First-principles data

Task: estimate the r2SCAN result for YScAl (P-62m, no. 189).
Answer: mean Y Bader volume 19.6 Å^3, mean Sc Bader volume 16.0 Å^3 and mean Al Bader volume 39.3 Å^3

Q: What does r2SCAN+rVV10 give for BaSnSeS (P63mc)?
A: The mean Ba Bader volume is 28.9 Å^3, the mean Sn Bader volume is 27.5 Å^3, the mean Se Bader volume is 39.7 Å^3 and the mean S Bader volume is 35.0 Å^3.

Task: estimate the r2SCAN result for CaLa2Cu9 (R-3m, no. 166).
Answer: mean Ca Bader volume 13.3 Å^3, mean La Bader volume 21.4 Å^3 and mean Cu Bader volume 15.7 Å^3

Task: estimate the r2SCAN result for HoIrGe (Pnma).
Answer: mean Ho Bader volume 15.2 Å^3, mean Ir Bader volume 23.3 Å^3 and mean Ge Bader volume 16.6 Å^3

Task: estimate the r2SCAN+rVV10 result for BiIn2Te3 (Immm, no. 71).
Answer: mean Bi Bader volume 28.0 Å^3, mean In Bader volume 24.4 Å^3 and mean Te Bader volume 37.3 Å^3

Task: estimate the r2SCAN result for cubic Laves phase PuPt2.
Answer: mean Pu Bader volume 19.3 Å^3 and mean Pt Bader volume 18.9 Å^3

Q: What does r2SCAN give for Hf2ZrPt9 (P4/mmm, no. 123)?
A: The mean Hf Bader volume is 11.4 Å^3, the mean Zr Bader volume is 11.4 Å^3 and the mean Pt Bader volume is 17.7 Å^3.

Task: estimate the r2SCAN+rVV10 result for C7H5LaO7S (P-1, no. 2).
Answer: mean La Bader volume 17.9 Å^3, mean H Bader volume 4.9 Å^3, mean C Bader volume 9.8 Å^3, mean O Bader volume 15.8 Å^3 and mean S Bader volume 5.2 Å^3